interstitial H near the interface of amorphous Al2O3 on β-Ga2O3(-201), 0.0 Å into the β-Ga2O3 from interface 2, bonded to 1 O at charge +1, bonded to 1 Ga at charge -1 by HSE06 hybrid DFT (remark: one site in one model; shallow levels aren't counted; its depth differs with its charge) -> stable charge with the Fermi level at the VBM of β-Ga2O3 1 e, stable charge with the Fermi level at the CBM of β-Ga2O3 -1 e